We ran PBEsol ΔSCF on r2SCAN+rVV10 geometries on a surface Hf atom (bonded to 6 O, and to Cl of the adsorbate; 3.2 Å below the adsorbate-free surface's top heavy atom) beside reacted SiMeCl3 (split into CH3Cl2Si (on O) and Cl (on Hf)) on amorphous HfO2 with 6.7 OH per nm² (coverage 0.84 per nm²) (remark: its lab check passed, but had no case like this; one small patch, and a learned potential made the glass; other products may be lower; less sure for a transition metal in a compound) and found that its ΔBE(Hf 4f7/2) vs. the substrate peak is 0.25 eV.